A Zn atom (bonded to 4 O; to 5 O without the defect; 1.95 Å from the defect) at an O vacancy (charge 0; the missing O was bonded to 1 Ga and 3 Zn; nearest metals Ga at 1.4 Å, Zn at 1.7 Å, Zn at 2.0 Å, Zn at 2.3 Å and Zn at 3.4 Å) in amorphous oxide of Ga and Zn in the atomic ratio 1:5 was studied in HSE06 on r2SCAN geometries (remark: such values missed their lab check; a learned potential made the glass), where its C_Q(⁶⁷Zn) equals -32.9 MHz.
Within LAK on r2SCAN geometries, a Zn atom (bonded to 4 O; 3.15 Å from the defect) at an O vacancy with one H 2.5 Å away (charge -1; as H on metal; the missing O was bonded to 1 In and 3 Zn; the metals nearest to the vacant site are In at 1.6 Å, Zn at 1.8 Å, Zn at 1.8 Å, Zn at 2.1 Å and In at 3.4 Å) in amorphous In-Zn oxide (In:Zn = 1:2) (remark: such values missed their lab check; a learned potential made the glass; it may ionize in a larger cell; metals trap two of the electrons, and in HSE06 such forms are almost never as stable as charge +1) is found to have a C_Q(⁶⁷Zn) of 16.4 MHz.
A Zn atom (bonded to 4 O at 1.91 to 2.14 Å) in amorphous oxide of Ga and Zn in the atomic ratio 1:2 (quenched structure 5, no defects) was studied in LAK on r2SCAN geometries (remark: such values missed their lab check; a learned potential made the glass), where its C_Q(⁶⁷Zn) equals 25.5 MHz.
Within HSE06 on r2SCAN geometries, a Zn atom (neighbours O at 1.95, 2.00, 2.14 and 2.19 Å; H at 1.65 Å; nearest metal Zn at 2.79 Å; 1.65 Å from the defect) at interstitial H (charge -1; as H on metal; nearest metals Zn at 1.7 Å, Zn at 1.8 Å, Zn at 2.4 Å, Zn at 3.0 Å and Zn at 3.3 Å) in amorphous oxide of In and Zn in the atomic ratio 1:3 (remark: such values missed their lab check; a learned potential made the glass; it may ionize in a larger cell; usually not the lowest form at this charge) is found to have a C_Q(⁶⁷Zn) of 8.6 MHz and a quadrupolar asymmetry of 0.49.
A Zn atom (bonded to 4 O; 3.66 Å from the defect) at an O vacancy (charge 0; the missing O was bonded to 2 Ga and 1 Zn; nearest metals Ga at 1.2 Å, Ga at 1.6 Å, Zn at 2.1 Å, Zn at 2.8 Å and Ga at 3.2 Å) in amorphous oxide of Ga and Zn in the atomic ratio 1:1 was studied in r2SCAN (remark: such values missed their lab check; a learned potential made the glass), where its C_Q(⁶⁷Zn) equals 19.6 MHz and its quadrupolar asymmetry equals 0.74.
Within HSE06 on r2SCAN geometries, a Zn atom (bonded to 4 O; 3.68 Å from the defect) at an O vacancy holding one H (charge -1; as H on metal; the missing O was bonded to 1 In and 3 Zn; nearest metals Zn at 1.9 Å, Zn at 2.0 Å, Zn at 2.1 Å, In at 2.6 Å and Zn at 3.1 Å) in amorphous oxide of In and Zn in the atomic ratio 1:5 (remark: such values missed their lab check; a learned potential made the glass; metals trap two of the electrons, and in HSE06 such forms are almost never as stable as charge +1) is found to have a C_Q(⁶⁷Zn) of -10.8 MHz.
A Zn atom (bonded to 5 O at 1.95 to 2.25 Å) in amorphous indium gallium zinc oxide with an atomic ratio of In:Ga:Zn = 2:1:3 (quenched structure 4, no defects) was studied in r2SCAN with semicore states (remark: such values missed their lab check; a learned potential made the glass), where its C_Q(⁶⁷Zn) equals 28.6 MHz.
Within LAK on r2SCAN geometries, a Zn atom (bonded to 5 O at 1.97 to 2.40 Å) in amorphous indium gallium zinc oxide with an atomic ratio of In:Ga:Zn = 1:3:6 (quenched structure 5, no defects) (remark: such values missed their lab check; a learned potential made the glass) is found to have a C_Q(⁶⁷Zn) of 12.7 MHz.
A Zn atom (with a share of the trapped electrons; neighbours O at 1.98, 2.02 and 2.09 Å; nearest metal Ga at 2.37 Å; 3.27 Å from the defect) at interstitial H (charge -1; as a hydroxyl; nearest metals Ga at 2.4 Å, Ga at 2.4 Å, Ga at 2.6 Å, Ga at 2.9 Å and Ga at 3.0 Å) in amorphous Ga-Zn oxide (Ga:Zn = 2:1) was studied in LAK on r2SCAN geometries (remark: such values missed their lab check; a learned potential made the glass; metals trap two of the electrons; includes a lasting rearrangement of the glass), where its C_Q(⁶⁷Zn) equals -22.3 MHz and its quadrupolar asymmetry equals 0.59.